First-principles data

AlPd5Ge (P4/mmm, no. 123), (112) face | r2SCAN | r2SCAN molecular adsorption energy of H2S -0.83 eV
CdAlSbTe (R3m) | HSE06 | computed minimum direct band gap 1.70 eV